DFT results

r2SCAN run on Hf2V2O9 in Cmce finished: density ρ = 5.35 g/cm³, formation energy ΔEcp relative to the most competing phases = 19 meV per atom, cohesion energy = 6.77 eV/atom
r2SCAN run on PbTa7O19 in P2 finished: incompressibility = 186 GPa
the study of a defect (r2SCAN+rVV10, along one configuration coordinate) run on Zn2Ga2S5 in C2, P on S's site finished: width of the acceptor-related luminescence band at room temperature = 0.43 eV, defect Huang-Rhys factor S = 23.1
r2SCAN run on La23GdO32Cl8 in P4mm (remark: the magnetic order is undecided) finished: max. atomic moment = 6.81 Bohr magnetons, magnetic polarization J = 0.07 T, energy gain of the FM state over the most stable alternative spin configuration = 0.0 meV per magnetic atom
r2SCAN run on AcAlO3 in Pm-3m finished: incompressibility = 203 GPa
r2SCAN run on Re3B4 in P-3m1 finished: G = 266 GPa, Young modulus = 641 GPa
a learned potential, on a structure that the potential relaxed and DFT didn't run on Ca7La16BeSn8O48 in P1 finished: volume of the MLFF-optimized structure without DFT optimization = 14.00 Å3/atom, E_f (MLIP energy and geometry, not DFT-relaxed) = -3.186 eV/atom, MLP-predicted formation energy with respect to competing phases for a structure relaxed by the MLP only, without DFT = 26 meV per atom
r2SCAN+rVV10 run on InGaI4(110) surface in Pnna finished: surface energy per unit area = 0.2 J/m2
r2SCAN run on YAl(BO3)2 in Ibam finished: cell volume per atom = 11 Å3/atom
r2SCAN run on LiSr3Ca2YMg11N12 in Cm finished: density ρ = 3.58 g/cm³, formation energy ΔEcp relative to the most competing phases = 20 meV per atom, cohesion energy = 4.00 eV/atom
r2SCAN+rVV10 run on KNbO2 in P63/mmc, face: (0 0 1) finished: relative area of the {0001} form in the equilibrium morphology = 45 %
r2SCAN run on FeBe2 in P3m1 finished: density ρ = 4.66 g/cm³, formation energy ΔEcp relative to the most competing phases = 74 meV per atom, cohesion energy = 4.25 eV/atom, electronic DOS g(EF) = 0.31 per eV per atom [measured: FeBe2 (P63/mmc): density 4.632 g/cm³ (X-ray density)]
r2SCAN run on Pd4Te in P-421c finished: density ρ = 10.70 g/cm³, cohesion energy = 3.93 eV/atom, electronic DOS g(EF) = 0.40 per eV per atom [measured: Pd4Te (primitive cubic): density 11.4 g/cm³ (pycnometry)]
derived from a search for surface states (r2SCAN) run on GaAlAs2 in Pna21 (remark: may differ on a face or cut of like energy) finished: surface-to-bulk band gap ratio (semilocal DFT) = 90 %
r2SCAN+rVV10 run on Sc5BiSb4 in P63/mmc finished: incompressibility = 71 GPa
r2SCAN run on Nd2Ni2S(0001) surface in R-3m finished: work function = 4.5 eV
r2SCAN run on Heusler Rh2MnGe finished: calculated VBM–CBM gap = 0.0 eV
r2SCAN run on MnCo4Al5 in P4/mmm finished: cell volume per atom = 12 Å3/atom
r2SCANh run on Y11Al23Ge2N36 in P1 finished: cell volume per atom = 12 Å3/atom
HSE06 run on BaMgPbAs2 in R-3m finished: calculated VBM–CBM gap = 0.4 eV
r2SCAN run on Ta4WC4 in I4/m finished: cell volume per atom = 12 Å3/atom
G0W0@r2SCAN, with the vacuum from r2SCAN run on Mg4Sb2O9(0001) surface in P-3c1 finished: IP (G0W0, most stable surface) = 7.49 eV, G0W0 electron affinity of the most stable surface = 1.66 eV
r2SCAN+rVV10 run on CsKMg2F6 in Cmcm finished: weighted surface energy of the Wulff shape = 0.34 J/m2, proportion of the equilibrium particle surface occupied by the dominant facet type = 61 %, particle flatness (Wulff model) = 3.04, Wulff shape elongation = 1.03, Wulff shape sphericity Ψ = 0.71, energy of formation for a particle 5 nanometres in size = -3.507 eV/atom
r2SCAN run on CaHf2N3(010) surface in Fddd finished: work function = 1.7 eV
r2SCAN+rVV10 run on SbP4O12 in P-1 finished: calculated VBM–CBM gap = 2.5 eV
r2SCAN run on hR24-tungsten triboride finished: cell volume per atom = 9 Å3/atom
PBEsol run on BaLa3Cu20Au4 in Pm finished: density ρ = 10.10 g/cm³, formation energy ΔEcp relative to the most competing phases = 42 meV per atom, electronic DOS g(EF) = 0.46 per eV per atom
r2SCAN run on Mg3Ga2Te4O18 in P321 finished: ΔHf = -1.7 eV/atom
r2SCANh run on BaCd26S27 in Fm-3m finished: net spin moment = 0.0 μB per atom
r2SCAN run on BaLaAlO4(011) surface in P212121 finished: E_vac − E_VBM = 4.5 eV
r2SCAN run on La4O4TeSe(01-11) surface in P-3m1 finished: surface energy per unit area = 0.6 J/m2
r2SCAN run on ScIn7O12 in R3 finished: incompressibility = 178 GPa